1. indium(III) telluride (C2/m, #12), two-dimensional (2D) nanosheet, 1L: DFT (LDA) electron affinity 4.39 eV
2. Ga2GeBi(110) surface (I-42d, #122), 10.6-Å-thick slab: DFT (PBEsol) density of states within about 0.2 eV of the Fermi level 0.379 states/eV per atom
3. Ga3Al2P4Sb (Imm2): HISS electron effective mass 0.24 electron masses
4. Ni6AuAg3In2 (P3m1), neutral In vacancy (13-fold site), 36-atom cell: DFT (r2SCAN) mean outward shift of the defect site's first shell of neighbours -0.049 Å, largest shift of a host atom 0.260 Å
5. fcc ruthenium monohydride, substitutional titanium on the ruthenium site (Ti(Ru)), 1 of 16 replaced: DFT (PBEsol) substitution energy -2.37 eV
6. TaSi2C3 (Cmc21), (110) surface, 9.8 Å film: DFT (PBEsol) calculated band gap 0.00 eV
7. Ti2Pt3 (Fmmm): DFT (r2SCAN) lattice constant a 4.688 Å, lattice constant b 4.696 Å, lattice constant c 14.27 Å, density 14.39 g/cm³, mean distance to the nearest neighbour 2.652 Å, mean distance from Ti to its 14 nearest neighbours 2.930 Å
8. thallium aluminum molybdate (P-3m1, #164), neutral oxygen vacancy (V(O)) (1-fold site), periodic cell with 36 atoms: WC calculated widest gap near the Fermi level 2.501 eV, calculated gap between filled and empty levels 1.144 eV
9. SrCaCr2O8 (I-4m2, #119), neutral chromium vacancy (V(Cr)) (site 1 of 2), periodic cell with 36 atoms: DFT (PBEsol) net spin moment of the cell 6 μB, largest spin moment on one atom 1.352 μB
10. CaSnO3 (R-3), Au substituting for Sn, 25% Au: DFT (PBEsol) net spin moment of the cell 1 μB, largest spin moment on one atom 0.329 μB
11. Na2ScSbTe4 (P2/m, #10), neutral tellurium-on-antimony antisite defect (Te(Sb)), vs. pure elements, 32 atoms/cell: PET-OMAD-S (machine-learned potential) formation energy 0.84 eV
12. TaW3S2Se6 (P-6m2), As substituting for Se (site 1 of 3), 1 in 18: r2SCAN+D3(BJ) lattice constant a 3.297 Å, lattice constant c 25.78 Å, mean distance from the doped site to its 3 nearest neighbours 2.562 Å, change in volume per atom -0.075 %